Calculated properties

hexagonal Y2NiAs2 (space group P63/mmc), (11-20)-oriented surface, 8.1 Å thick film by DFT-HSE06 -> calculated band gap 0.57 eV
HfCuSiAs (space group P4/nmm), (100) surface, 3.6 Å film by r²SCAN+SOC -> work function 4.77 eV
monoclinic Ta2MoAlN2 (space group P21/m) by DFT-r2SCAN -> lattice constant a 5.952 Å, lattice constant b 3.102 Å, lattice constant c 7.955 Å
monoclinic Pb3Se2Te (space group P2/m) by SCAN (remark: doubtful: it includes the strain energy of another functional's geometry) -> formation energy -0.52 eV/atom
MgCd3Ir4Rh4Al4 (space group P-43m) by LAK -> calculated band gap 0.00 eV
hexagonal Mg5Ni (space group P-62m), neutral Mg-on-Ni antisite (Mg_Ni), nickel-rich, 36 atoms/cell by DFT-r2SCAN -> formation energy -0.05 eV
Mg2ScZn (space group I4/mmm) by DFT-PBEsol -> formation energy -0.18 eV/atom
BaFeTeO6 (space group P312) by DFT-PBEsol -> largest spin moment on one atom 1.629 μB
cubic Sr2CaRuO6 (space group Fm-3m) by HSEsol (remark: not the ground state) -> volume 13.3 Å³/atom
monoclinic Au2CuSn3 (space group C2/m), (100)-oriented surface, 6.5 Å thick film by DFT-r2SCAN -> density of states within about 0.2 eV of the Fermi level 0.420 states/eV per atom
monoclinic NaGaAs (space group C2/m) by DFT-PBEsol -> volume 23.0 Å³/atom
hexagonal MgCu3Ga2 (space group P63/mmc), (10-10)-oriented surface, 10.8 Å thick film by r²SCAN+rVV10 -> work function 4.68 eV
HfTi2SiO8 (space group Cmm2), neutral Hf-on-Ti antisite (site 1 of 2), 48-atom cell, from the pure elements by DFT-r2SCAN -> formation energy -1.06 eV
triclinic NaPSe3 (space group P-1), (100)-oriented surface, 5.9 Å thick film by DFT-PBEsol -> ionization potential 5.46 eV
tetragonal AgCu2Al2 (space group P4/mbm), (101)-oriented surface, 10.3 Å thick film by r²SCAN+rVV10+SOC (remark: doubtful: it includes the strain energy of another functional's geometry) -> surface energy 1.48 J/m2
4H-germanium carbide by DFT-HSE06 -> calculated band gap 2.98 eV
monoclinic nickel disulphide (space group P21/c), isolated sheet, 1-layer-thick film by DFT (LDA) -> calculated smallest direct gap 1.236 eV
trigonal Al2BPAs2 (space group P3m1), (11-20)-oriented surface, 3.7 Å thick film by DFT-HSE06 -> ionization potential 5.41 eV
tetragonal chromous bromide (space group P42/mnm), (001)-oriented surface, 3.7 Å thick film by vdW-DF-cx -> ionization potential 5.23 eV
tetragonal HfTaMn2 (space group P4/mmm), (110)-oriented surface, 4.3 Å thick film by DFT-PBEsol -> surface energy 2.57 J/m2
monoclinic YAg4Al8 (space group C2/m) by SCAN -> density of states within about 0.4 eV of the Fermi level 0.287 states/eV per atom
ZrTi2Pt9 (space group P4/mmm), Cr substituting for Ti, 1 in 4 by DFT-PBEsol (remark: doubtful: the average over energy may be far from the value at the Fermi level itself, and can even change the other way) -> density of states within about 0.4 eV of the Fermi level 0.512 states/eV per atom
AgInGeO4 (space group I-4), (100) surface, 8.1 Å film by SOGGA -> electron affinity 5.96 eV
wurtzite-stannite copper zinc tin sulphide, S-site Se (Se_S) (site 1 of 3), 1-in-16 replacement by DFT-r2SCAN -> lattice constant a 7.626 Å, lattice constant b 6.640 Å, lattice constant c 6.326 Å, mean distance from the doped site to its 4 nearest neighbours 2.463 Å, change in volume per atom 0.987 %